DFT results

Crystal; System; Theory; Remark; C_Q (e²qQ/h) of ¹⁷O [MHz]; EFG tensor asymmetry
amorphous InGaZnO4 of low density (5.53 g/cm³); O atom (bonded to 2 In and 3 Zn at 1.98 to 2.32 Å), defect-free, quenched sample 4; DFT (r2SCAN); "such values missed their lab check; a learned potential made the glass"; -1.54; 0.46